Task: estimate the r2SCAN meta-GGA result for ordered CdTe₀.₅S₀.₅ (space group Cm, monoclinic).
Answer: E_form -0.66 eV atom⁻¹

Task: estimate the DFT (PBEsol) result for AlNO4 (space group P3121).
Answer: E_form -1.12 eV atom⁻¹

Task: estimate the PET-OMat-S+D3(BJ) (machine-learned potential) result for ordered WSe₁.₇₅Te₀.₂₅ (space group Cm, monoclinic).
Answer: E_form -0.49 eV atom⁻¹

Task: estimate the r2SCAN meta-GGA result for SnZn₄S₅ (space group R3m, rhombohedral) (remark: doubtful: it includes the strain energy of another functional's geometry).
Answer: E_form -0.83 eV atom⁻¹

Q: What does AM05 give for Zr₂P (space group P6̄2m, hexagonal) (remark: doubtful: it includes the strain energy of another functional's geometry)?
A: The E_form is -1.14 eV atom⁻¹.

Q: What does PET-MAD-S 1.6 (machine-learned potential) give for ScIn₂BN₄ (space group Pm, monoclinic)?
A: The E_form is -0.48 eV atom⁻¹.

Task: estimate the DFT (PBEsol) result for YSc₂AlN₄ (space group P1, triclinic).
Answer: E_form -1.71 eV atom⁻¹

Q: What does vdW-DF2 give for PbZn₄Se₅ (space group Imm2, orthorhombic) (remark: doubtful: it includes the strain energy of another functional's geometry)?
A: The E_form is -0.56 eV atom⁻¹.

Task: estimate the WC result for HfZr₂GeO₈ (space group Cm, monoclinic).
Answer: E_form -3.04 eV atom⁻¹

Task: estimate the PET-MAD-S 1.6 (machine-learned potential) result for HfTi₂N₃ (space group P3̄m1, trigonal).
Answer: E_form -1.95 eV atom⁻¹

Task: estimate the DFT (PBEsol) result for InAl5N5Sb (space group P3m1).
Answer: E_form -0.89 eV atom⁻¹

Task: estimate the DFT (PBE) result for Ni₆BSi₂ (space group P6̄2m, hexagonal).
Answer: E_form -0.48 eV atom⁻¹